Q: What does transition-state theory on HSE06-D3(BJ)//r2SCAN+rVV10 give for the reaction Ru(tmm)(CO)3 → Ru(tmm)(CO)2* + CO (Ru(tmm)(CO)3 = tricarbonyl(trimethylenemethane)ruthenium) at a full inhibitor layer of tris(dimethylamino)(methyl)silane (bound by SiMe(NMe2)3 + H* → SiC5H15N2* + C2H7N; 1.4 per nm²) on amorphous SiO₂ surface with an OH density of 4.1 nm⁻² (1.45 nm² supercell, gas pressure 10 Pa) (remark: not checked against measurements; one patch of a glass that a learned potential made; the slab has a lower form; with estimated vibrations)?
A: The log10 of the net rate per site in s⁻¹, ignoring competing reactions (150 °C) is -17.4, the log10 of the net rate per site in s⁻¹, ignoring competing reactions (250 °C) is -14.4 and the log10 of the net rate per site in s⁻¹, ignoring competing reactions (350 °C) is -12.3.